Calculated properties

4H-SiC (P63mc), Ru on Si's site, on the hexagonal site of Si, net spin 1 μB at charge +1 and 0 μB at charge 0 by r2SCAN meta-GGA (remark: this method missed its lab check) => (+1/0) thermodynamic transition level above the valence band edge 0.46 eV, (+1/0) thermodynamic transition level below the conduction band edge 2.15 eV
single Zr atom adsorbed on a suspended 2H-MoSe2 monolayer by r2SCAN+rVV10 (remark: such values missed their lab check) => (+2/+1) thermodynamic transition level above the valence band edge 0.05 eV, (+2/+1) thermodynamic transition level below the conduction band edge 1.52 eV, (+2/+1) charge transition level relative to the vacuum level -5.53 eV
wurtzite GaN (P63mc), H_i-Ca_Ga complex, in its lowest form at each charge by HSE06 hybrid DFT (remark: not checked against measurements) => (+1/0) thermodynamic transition level above the valence band edge 0.06 eV, pressure coefficient of ε(+1/0) − EV -6 meV/GPa, pressure coefficient of the (+1/0) transition level relative to the conduction band, as depth below the CBM 44 meV/GPa
Mg3CdTe4 (P-43m), point defect Zn_i, an ordered alloy by G0W0 from r2SCAN + r2SCAN+rVV10 relaxation energies (remark: a lower state may be missing; spin-orbit coupling matters here, and is left out; the host's gap may be too narrow; not converged with the cell's size; not checked against measurements) => (+2/0) thermodynamic transition level above the valence band edge 1.94 eV
rhombohedral LaAlO3 (R-3c), N on O's site next to a vacancy of La, in its lowest form at each charge by r2SCAN meta-GGA (remark: its two charges lie on unlike sites or axes; not checked against measurements) => (+2/+1) thermodynamic transition level above the valence band edge 0.58 eV
InAl7N8 (Cm), Li on In's site, an ordered alloy by DD-RSH-CAM => (-1/-2) thermodynamic transition level above the valence band edge 2.43 eV, (-1/-2) thermodynamic transition level below the conduction band edge 2.79 eV
tetragonal BaTiO3 (P4mm), point defect Pd_i by DD-RSH-CAM (remark: the perfect host is probably unstable at 0 K; a lower state may be missing; less sure for a partly filled d or f shell; this method missed its lab check) => (+2/+1) thermodynamic transition level above the valence band edge 3.40 eV, (+2/+1) thermodynamic transition level below the conduction band edge 0.91 eV, (+1/0) thermodynamic transition level above the valence band edge 3.99 eV, (+1/0) thermodynamic transition level below the conduction band edge 0.32 eV
3C-GaP, point defect Rh_Ga, net spin 0 μB at charge +2 and 1 μB at charge +1 by DD-r2SCAN => (+2/+1) thermodynamic transition level above the valence band edge 0.12 eV, (+2/+1) thermodynamic transition level below the conduction band edge 2.23 eV
GaAlSb2 (P-4m2), point defect Rh_Ga, an ordered alloy by HSE06 hybrid DFT (remark: spin-orbit coupling matters here, and is left out; less sure for a partly filled d or f shell; a charge may not be stable) => (-1/-2) thermodynamic transition level above the valence band edge 1.03 eV, (-1/-2) thermodynamic transition level below the conduction band edge 0.06 eV
cubic GaAs, Te_As-As_Ga complex, in its lowest form at each charge by DD-r2SCAN => (+1/0) thermodynamic transition level above the valence band edge 1.25 eV, pressure coefficient of ε(+1/0) − EV 15 meV/GPa, pressure coefficient of the (+1/0) transition level relative to the conduction band, as depth below the CBM 99 meV/GPa
Al2SbAs (P-4m2), K on Al's site, an ordered alloy by HSE06 hybrid DFT (remark: spin-orbit coupling matters here, and is left out; a charge may not be stable) => (+1/0) thermodynamic transition level above the valence band edge 0.38 eV, (+1/0) thermodynamic transition level below the conduction band edge 0.96 eV, (0/-1) thermodynamic transition level above the valence band edge 0.56 eV, (0/-1) thermodynamic transition level below the conduction band edge 0.78 eV
Ge-I, As_Ge-As_Ge complex, in its lowest form at each charge by HSE06 hybrid DFT (remark: the pair may not be bound) => (+2/+1) thermodynamic transition level above the valence band edge 0.25 eV, pressure coefficient of ε(+2/+1) − EV 8 meV/GPa, pressure coefficient of the (+2/+1) transition level relative to the conduction band, as depth below the CBM 42 meV/GPa